DFT results

compound, space group, case, functional, atomic volume [Å³/atom]
DyNiPtO₄, C2/c, -, r²SCAN+U, 11.4
PdP2S4, P21/c, no spin, r²SCAN+rVV10, 21.7